Calculated properties

Compound & Case & Functional & Remark & Result \\
\hline
clean (0001) surface of ruthenium & reaction Si(nPr)(OMe)3 → Si(nPr)(OMe)2* + OMe* (Si(nPr)(OMe)3 = trimethoxy(propyl)silane), 1.01 nm² periodic slab model & r2SCAN+rVV10 & this method missed its lab check on barriers & activation barrier from the adsorbed state 0.13 eV; ΔE‡ relative to the separated reactants -1.73 eV \\
gas-phase silylation reaction WF$_{6}$ + SiH$_{4}$ → W(SiH$_{3}$)F$_{5}$ + HF & - & transition-state theory with Eckart tunneling on ωB97M-V//ωB97X-D3(BJ) & not checked against measurements & log10 P$_{rxn}$ (per collision, T = 100 °C, high-pressure limit) -34.2; log10 P$_{rxn}$ (per collision, T = 200 °C, high-pressure limit) -27.7; log10 P$_{rxn}$ (per collision, T = 300 °C, high-pressure limit) -23.4; log10 P$_{rxn}$ (per collision, T = 400 °C, high-pressure limit) -20.3 \\